PBEsol predicts that polar orthorhombic (Pca21) HfO2 with Y on 6.25% of the cation sites and compensating vacancies on 1.56% of the O sites, with the dopants filling adjacent cation planes in turn, normal to the polar phase's b axis (Hf30Y2O63 supercell, zero stress) (remark: not checked against measurements) has a one third of the trace of the optical dielectric tensor of 5.07.
r2SCAN+rVV10 gives polar orthorhombic (Pca21) ZrO2 with Si on 3.12% of the cation sites and Sn on 3.12% of the cation sites (relaxed lattice parameters and positions (zero stress), one Zr30SiSnO64 SQS, no configurational averaging) (remark: not checked against measurements) a one third of the trace of the optical dielectric tensor of 4.98.
LDA predicts that tetragonal P42/nmc HfO2 with Ca and Mo substituting 3.12% and 3.12% of the cations, respectively (relaxed lattice parameters and positions (zero stress), one Hf30CaMoO64 SQS, no configurational averaging) (remark: not checked against measurements) has a one third of the trace of the optical dielectric tensor of 5.27.
PBEsol predicts that (La, V) co-doped monoclinic ZrO2 (P21/c) with 3.12% La and 3.12% V on the cation sites (relaxed lattice parameters and positions (zero stress), one Zr30LaVO64 SQS, no configurational averaging) (remark: not checked against measurements) has a one third of the trace of the optical dielectric tensor of 5.43.